C₄₆H₂₆Br₆N₈O₁₂ (space group P1̄), under an applied pressure of 1.5 GPa by rVV10 → largest C–ligand distance in the first coordination shell 1.555 angstrom, volume change -7.857 %
Zr₃MoSe₂Te₆ (space group P2/m) by r2SCAN+rVV10 → DOS near E_F (about ±0.4 eV) 0.514 states/eV per atom
ScBiO4 (space group Cmmm), at 6 GPa by BLYP → atomic volume 13.6 Å3/atom
Cr₂ZnN (space group P6₃/mmc) by PET-OMat-S (machine-learned potential) (remark: doubtful: it relaxed to a cell whose proportions differ from the given one's by over 8%) → formation energy from the elements -0.24 eV atom⁻¹